interstitial N in the subsurface of Si-terminated NiSi2(111), weakest-bound N at 5.9 atoms/nm² (3/cell), most stable site at 2.58–5.16 Å depth, others still adsorbed by rev-vdW-DF2 (remark: the layer reconstructs the surface, and other reconstructions may be lower; a whole plane shifted sideways, so it may depend on the slab's size) → largest displacement of a host atom (in the cell, from all its N atoms together) 1.12 Å, strain energy of the host lattice (in the cell, from all its N atoms together) 4.05 eV
substitutional Si on the Hf site near the interface of orthorhombic Hf0.5Zr0.5O2(100) on amorphous SiO2, d = 0.1 Å from interface 1 into a-SiO2, local coordination 6 × O by HSE06 (remark: one site in one model; shallow levels aren't counted; includes a wider rearrangement of the stack) → stable charge with the Fermi level at the VBM of orthorhombic Hf0.5Zr0.5O2 0.00 e, stable charge with the Fermi level at the CBM of orthorhombic Hf0.5Zr0.5O2 -2 e